Ga on In's site next to Mo on In's site in bixbyite In2O3 (space group Ia-3) (in its lowest form at each charge) was studied in DFT-r2SCAN (remark: the supercell may bias an open shell's anisotropy; not checked against measurements), where its slope of the formation energy with tensile biaxial strain in the (001) plane (charge +1, Fermi level at the valence band top, minimum over orientations) equals 117 meV/%, its slope of the formation energy with tensile biaxial strain in the (001) plane (charge +1, Fermi level at the valence band top, maximum over orientations) equals 131 meV/%, its slope of the formation energy with tensile strain under uniaxial stress along [110] (charge +1, Fermi level at the valence band top, minimum over orientations) equals 31 meV/% and its slope of the formation energy with tensile strain under uniaxial stress along [110] (charge +1, Fermi level at the valence band top, maximum over orientations) equals 57 meV/%.
The Y_Ca-V_F associate in calcium fluoride (space group Fm-3m, #225) (in its lowest form at each charge) was studied in DD-r²SCAN (remark: the supercell may bias an open shell's anisotropy; not checked against measurements), where its slope of the formation energy with tensile biaxial strain in the (001) plane (charge -1, Fermi level at the valence band top, minimum over orientations) equals -81 meV/%, its slope of the formation energy with tensile biaxial strain in the (001) plane (charge -1, Fermi level at the valence band top, maximum over orientations) equals -71 meV/%, its slope of the formation energy with tensile strain under uniaxial stress along [110] (charge -1, Fermi level at the valence band top, minimum over orientations) equals -23 meV/% and its slope of the formation energy with tensile strain under uniaxial stress along [110] (charge -1, Fermi level at the valence band top, maximum over orientations) equals -18 meV/%.
Within DFT-r2SCAN, the C_O-Cu_i associate in sapphire (aluminum oxide) (in its lowest form at each charge) (remark: the supercell may bias an open shell's anisotropy; not checked against measurements) is found to have a slope of the formation energy with tensile biaxial strain in the (001) plane (charge 0) of -278 meV/%, a slope of the formation energy with tensile strain under uniaxial stress along [100] (charge 0, minimum over orientations) of -116 meV/% and a slope of the formation energy with tensile strain under uniaxial stress along [100] (charge 0, maximum over orientations) of -72 meV/%.
The point defect Ta_Zr in rocksalt zirconium nitride was studied in DFT-r2SCAN (remark: not checked against measurements), where its slope of the formation energy with tensile biaxial strain in the (001) plane equals 87 meV/% and its slope of the formation energy with tensile strain under uniaxial stress along [100] equals 36 meV/%.